Y4AsO4Cl (P2/m) was studied in DFT (PBE), where its bulk modulus K equals 101 GPa.

Within DFT (PBE), NbP2Ti (Imm2, no. 44) is found to have a bulk modulus K of 160 GPa.

Within SevenNet-l3i5 (machine-learned potential), AlGa2InLi4O8 (C2, no. 5) is found to have a bulk modulus K of 77 GPa.

BiO3Rb (Pm-3m, no. 221) was studied in DFT (PBEsol), where its bulk modulus K equals 90 GPa.

Within DFT (PBEsol), C3Nb2Ta2 (R3m, no. 160) is found to have a bulk modulus K of 284 GPa.

F6K5Rb (C2/m, no. 12) was studied in PET-MAD-S 1.6+D3(BJ) (machine-learned potential), where its bulk modulus K equals 36 GPa.

Within PET-OMAD-S (machine-learned potential), C2HgPbTi4 (P-6m2, no. 187) is found to have a bulk modulus K of 128 GPa.

L12 PdPt3 was studied in SevenNet-0 (machine-learned potential), where its bulk modulus K equals 213 GPa.